Computed values

When the etch step (*Si)SiF3 + Cl(g) → *Si• + SiClF3(g) (Cl• breaking the last Si-Si back bond; once the site has reacted with 2 F2) on Si(111) terminated with one F per outermost Si atom (A = 1.15 nm² per surface cell) is calculated with transition-state theory on r2SCAN+rVV10 (remark: this method missed its lab check on barriers; an adsorbed atom starts beneath the surface; semilocal DFT tends to lower or remove radicals' barriers; without the halogen atom's spin-orbit coupling), the log10 of the rate of passing over the activation barrier in s⁻¹ per available site, gas reactant at 1 Torr, 25 °C is 4.3, the log10 of the rate of passing over the activation barrier in s⁻¹ per available site, gas reactant at 1 Torr, 250 °C is 4.4 and the log10 of the rate of passing over the activation barrier in s⁻¹ per available site, gas reactant at 1 Torr, 600 °C is 4.4. We ran r2SCAN on amorphous InGaZnO4 with one added Au atom (charge: +1, configurational average over supercells) (remark: a learned potential made the glass) and found that its Bader charge of Au at the start of migration is 0.41 e, its total magnetization at the starting point of the migration path is 0.0 μB, its NN distance of Au (initial state, IS, of the migration path) is 2.00 Å and its lattice strain energy of the amorphous network before the migration jump is 1.53 eV. When the reaction C3H8(g) → CH(CH3)2* + H* (dissociative adsorption; CH(CH3)2 goes to the Al atom and H to the N atom) at two bonded surface atoms (bare Al and bare N) on clean AlN(11-20) surface (lateral cell size 1.07 nm²) is calculated with r2SCAN+rVV10 (remark: charges from the smooth valence density), the Q_Bader (gas-derived atoms, transition state) is -0.24 e and the q_Bader of the atoms that came from the gas, with the products adsorbed is -0.35 e. When an O atom (bonded to 2 Ga and 1 Zn; 2.92 Å from the defect) at interstitial H (charge +1; as a hydroxyl; nearest metals Ga at 2.4 Å, Zn at 2.6 Å, Ga at 2.7 Å, Ga at 2.9 Å and Zn at 3.0 Å) in amorphous In-Ga-Zn-O (In:Ga:Zn = 1:3:2) is calculated with r2SCAN (remark: such values missed their lab check; a learned potential made the glass), the ¹⁷O C_Q is 5.35 MHz and the EFG tensor asymmetry is 0.54. We ran PBEsol on HSE06 geometries on Li_{Mg}–Ti_{Mg} in periclase (magnesium oxide) (charge 0, spin 1/2, about Cs symmetry, nucleus: O with 5 Mg at 2.11 to 2.13 Å and 1 Ti at 2.13 Å, 2.13 Å from the atom with the most spin) and found that its isotropic ¹⁷O HFCC is 1.99 MHz, its anisotropic ¹⁷O hyperfine coupling constant b (A∥ = a + 2b) is -3.83 MHz, its electric quadrupole interaction constant eQV_zz/h of O-17 is -0.73 MHz and its Voronoi spin population of the atom is 0.029 electrons. When the reaction In-O + HBr → In-Br + H-O of one molecule with one In-O bond in vitreous InGaZnO4 (typical site, 2.2 Å In–O bond between the attacked In (bonded to 5 O) and the leaving O (bonded to 2 Zn and 2 In, at 103°, 104° and 105° to the bond), product side) is calculated with r2SCAN+rVV10 (remark: a learned potential made the glass; other bonds change too; the molecule falls apart with no barrier), the distance of the departing oxygen atom from the attacked indium atom is 3.80 Å, the d(In–Br) between the attacked atom and the Br from the molecule is 2.71 Å, the r(Br_mol···H_transferred) is 3.04 Å and the distance between the leaving-group oxygen and the transferring hydrogen is 0.98 Å. We ran r2SCAN with a full core hole on an O atom (neighbours Ga at 1.91 Å (which has 4 O), Zn at 1.92 Å (4 O), Zn at 1.97 Å (3 O), Zn at 2.06 Å (3 O); 2.77 Å from the defect) at an O vacancy (charge 0; the missing O was bonded to 4 Zn; nearest metals Zn at 1.6 Å, Zn at 1.7 Å, Zn at 1.7 Å, Zn at 1.9 Å and Zn at 3.7 Å) in a-Ga-Zn-O (cation ratio Ga:Zn = 1:5) (broadened by 1 eV, energy scale aligned to the experimental peak of ZnO) (remark: such values missed their lab check; a learned potential made the glass) and found that its oxygen K-edge XAS onset (0.25 Mb cross-section threshold) is 531.99 eV, its intensity-weighted mean energy of the O K-edge absorption (528–548 eV) is 538.99 eV, its X-ray absorption peak energy E_p (O K edge, 1st of 2 peaks) is 537.3 eV and its O K-edge absorption peak energy (2nd of 2 peaks) is 546.2 eV. We ran optB88-vdW on rev-vdW-DF2 geometries on an ordered monolayer of C6H6O (R-OH → RO* + ½ H2, R = phenyl) on pristine (111) facet of Ir (5.24 molecules/nm², 2 per cell) (remark: this kind of calculation missed its lab check; such changes were mostly too negative; noisy by about 0.05 eV) and found that its Φ_coated − Φ_uncoated is -1.49 eV. We ran HISS on the P_{Ge} defect in α-quartz germanium dioxide in P3_121 (M_tot = 1 μ_B at q = 0, M_tot = 0 μ_B at q = -1) (remark: one charge is never the lowest (negative U); such values missed their lab check) and found that its reorganization energy in charge state 0, from the optimized geometry of charge state -1 is 1.40 eV, its mean number of phonons emitted (Huang–Rhys factor) on relaxing in charge state 0 from the charge -1 geometry is 47, its effective phonon energy ħΩ in charge state 0, along the 0/-1 configuration coordinate is 25 meV, its reorganization energy in charge state -1, from the optimized geometry of charge state 0 is 1.43 eV, its mean number of phonons emitted (Huang–Rhys factor) on relaxing in charge state -1 from the charge 0 geometry is 46 and its effective phonon energy ħΩ in charge state -1, along the 0/-1 configuration coordinate is 27 meV. When the reaction O-SiH3* + MeNH2 → O-SiH2(NHMe)* + H2 (co-reactant's ligand exchange; following O-H* + SiH3(NiPr2) → O-SiH3* + HNiPr2; the grafted Si is bonded to one O of the surface) on (101) face of α-cristobalite (SiO2) bearing 4.9 single silanols (≡Si–OH) per square nanometre (lateral cell size 1.63 nm²) is calculated with HSE06-D3(BJ)//r2SCAN+rVV10 with a ωB97M-V cluster correction (remark: r2SCAN+rVV10 missed its lab check on barriers; a higher saddle may lie on the way), the reaction barrier with respect to the adsorbed initial state is 1.50 eV, the energy of the transition state with respect to the infinitely separated reactants is 0.63 eV and the transition-state energy relative to the adsorbed products is 1.48 eV. When Mg on Zr's site next to a vacancy of O in monoclinic ZrO2 in P21/c (charge +1, spin 1/2, on the O site with 3 Zr at a mean 2.09 Å, about C1 symmetry, nucleus: O with 3 Zr at 2.05 to 2.20 Å, 2.6 Å from the atom with the most spin) is calculated with DD-PBE0 on HSE06 geometries (remark: this charge is never the stable one; the sign means little, as η is near 1), the electric quadrupole interaction constant eQV_zz/h of O-17 is -1.45 MHz. When C-doped Pca2₁ ZrO2 with C substituting on 1.56% of the anion sublattice and compensating O vacancies on 1.56% of O sites (relaxed lattice, Zr32CO62 simulation cell) is calculated with LDA, the one third of the trace of the static dielectric tensor at fixed strain is 27.3, the static dielectric constant along the long a axis at fixed strain is 21.4, the static dielectric constant along b at fixed strain is 29.1 and the low-frequency dielectric constant along [001], the polar axis, at constant strain is 31.2. When a Si atom (bonded to 3 O and C) of intact adsorbed Si(nPr)(OMe)3 on pristine ruthenium (0001) substrate (coverage = 0.63/nm2) is calculated with RPBE ΔSCF on r2SCAN+rVV10 geometries (remark: not checked against measurements), the core-level Si 2p3/2 binding-energy shift (relative to Si bonded to 3 O and C in gaseous Si(nPr)(OMe)3, after adding the adsorbate-free surface's work function) is 0.31 eV. We ran r2SCAN+rVV10 on Sn_1 on W(110) and found that its shortest adatom–W bond length at the saddle point of the hop with the lowest activation energy is 2.75 Å, its perpendicular height at the transition state for the most favourable hop, referenced to the clean surface's highest atom is 2.35 Å, its Bader charge at the transition state for the most favourable hop is 0.06 e and its magnitude of the adatom's Hirshfeld magnetic moment (spin only) at the easiest hop's transition state is 0.00 μB. We ran HSE06 on r2SCAN geometries on amorphous LaAlO3 with one added Sn atom (in the 0 charge state, mean over the most stable site of each cell) (remark: not checked against measurements; a learned potential made the glass) and found that its solution energy (atomic Sn reference) is -0.39 eV. When the etch step (*Ge)2(*GeH)GeH + NF2(g) → (*Ge)2(*GeH)Ge• + NHF2(g) (NF2• taking H) on Ge(100)-(2×1), with one H on each dimer atom (1.28 nm² cell) is calculated with HSE06-D3(BJ)//r2SCAN+rVV10 (remark: this method missed its lab check on barriers; semilocal DFT tends to lower or remove radicals' barriers), the activation energy E_a with respect to the adsorbed reactant state is 0.37 eV, the E_TS (relative to separated reactants) is 0.25 eV, the transition-state energy relative to the adsorbed products is 0.64 eV and the effective barrier (largest energy rise from an earlier to a later state along the pathway, including desorption) is 0.37 eV.